First-principles data

## the reaction Co(iPr-amd)* + H* → Co* + HiPr-amd* on Co(0001), HiPr-amd: N,N'-diisopropylacetamidine, iPr-amd: N,N'-diisopropylacetamidinate
r2SCAN+rVV10//rev-vdW-DF2 results
remark: this method puts whole depositions too far uphill
energy change of the surface reaction, each species adsorbed on its own: 0.77 eV

## MoHO2Cl(a) → MoO2Cl(a) + H(a) on the Mo(110) facet
rev-vdW-DF2 results
remark: this method puts whole depositions too far uphill
energy change of the surface reaction, each species adsorbed on its own: -0.22 eV